optB88-vdW on rev-vdW-DF2 geometries run on pristine (111) facet of Ag, ordered monolayer of the phosphonic acid C11H25O4P (R-PO(OH)2 → RPO3H* + ½ H2, R = 11-hydroxyundecyl), 4.63 molecules per nm², 1 per cell (remark: not checked against measurements; noisy by about 0.05 eV) finished: work function of the uncoated surface = 4.80 eV
r2SCAN+rVV10 on rev-vdW-DF2 geometries run on pristine (111) facet of Ir, ordered monolayer of the alcohol C18H38O (R-OH → RO* + ½ H2, R = octadecyl), 4.49 molecules per nm², 2 per cell (remark: not checked against measurements) finished: work function of the uncoated surface = 5.64 eV